Simulation summary

Formula & Case & Theory & Remark & Bader effective charge of carbon in the ground state [e] & net Bader charge of the core-ionized carbon atom, core-hole charge included [e] & Adsorbate's uptake of Bader electrons in response to core ionisation (overstates the charge transfer) & Spread of the C 1s initial-state shifts across like atoms (highest minus lowest) [eV] \\
\hline
SiO$_2$(101) (α-cristobalite, single SiOH: 4.9 nm⁻²) & C atom (in C8H21HfN2O; bonded to 2 H, N and C; one of 4 alike) of the adsorbed product of the step O-Hf(NEt2)3* + H2O → O-Hf(NEt2)2(OH)* + HNEt2 (earlier: Hf(NEt2)4 binds at O-H and loses NEt2 as HNEt2), surface coverage 0.61 nm⁻² & r2SCAN on r2SCAN+rVV10 geometries & the product may have lower forms & 0.44 & -0.72 & 0.08 & 0.49 \\